| Crystal | Symmetry | Theory | Remark | Result |
|---|---|---|---|---|
| hafnium titanium nitride HfTi5N6 | C2/m | PBE | - | shortest distance between two atoms 2.071 Å |
| potassium hafnium zirconium fluoride K4HfZrF12 | C2 | PBEsol | doubtful | hole mass (harmonic mean over directions) 7.853 m_e |